Calculated properties

calcio-olivine (Ca2SiO4), at 600 K by r²SCAN -> lattice heat conductivity 3.9 W m⁻¹ K⁻¹, monoisotopic lattice thermal conductivity 3.9 W m⁻¹ K⁻¹, polycrystalline lattice thermal conductivity (100 nm grain size) 3.2 W m⁻¹ K⁻¹, phonon thermal diffusivity Dph 1.4 mm²/s, CV 2.72 MJ/(m³ K), heat-capacity-weighted anharmonic linewidth (% of frequency) 3.2